We ran HSE06 on an As substitutional on O in corundum (alumina) (ground-state configuration in each charge state) (remark: the supercell may bias an open shell's anisotropy; not checked against measurements) and found that its rate of change of formation energy with (001) in-plane biaxial tensile strain at charge 0 is -527 meV/%, its lowest slope of formation energy vs. tensile strain among defect orientations, uniaxial stress along [100], charge 0 is -209 meV/% and its highest slope of formation energy vs. tensile strain among defect orientations, uniaxial stress along [100], charge 0 is -173 meV/%.
We ran r²SCAN on the N–Al complex (N_O–Al_Hf) in orthorhombic hafnium oxide (HfO₂) in Pca2₁, orthorhombic (ground-state configuration in each charge state) (remark: the supercell may bias an open shell's anisotropy; not checked against measurements) and found that its strain derivative of the defect formation energy, dE_f/dε, for biaxial tension in the (001) plane, q = +1, EF at the VBM is -6 meV/% and its ∂E_form/∂ε for [100] uniaxial loading with free lateral relaxation, tensile strain positive, charge +1, Fermi energy at the VBM is 4 meV/%.
When an Al substitutional on Si in α-quartz silica in P3₂21, trigonal (ground-state configuration in each charge state) is calculated with DD-r2SCAN (remark: the supercell may bias an open shell's anisotropy; not checked against measurements), the rate of change of formation energy with (001) in-plane biaxial tensile strain at charge 0 is -42 meV/%, the lowest slope of formation energy vs. tensile strain among defect orientations, uniaxial stress along [100], charge 0 is -26 meV/% and the highest slope of formation energy vs. tensile strain among defect orientations, uniaxial stress along [100], charge 0 is -4 meV/%.